Task: estimate the RPBE ΔSCF on r²SCAN+rVV10 geometries result for a surface Cu atom (bonded to 9 Cu, and to Cl of the adsorbate; 0.1 Å above the adsorbate-free surface's top heavy atom; one of 3 alike) beside the adsorbed product of the step MoO2Cl2 → MoO2Cl* + Cl* on pristine Cu(111) (adsorbate coverage of 1.14 per nm²) (remark: its lab check passed, but had no case like this; the product may have lower forms).
Answer: core-level Cu 2p3/2 binding energy (from the Fermi level, calibrated to one measured line) 932.58 eV and core-level Cu 2p3/2 binding-energy shift (relative to the substrate's own line) -0.23 eV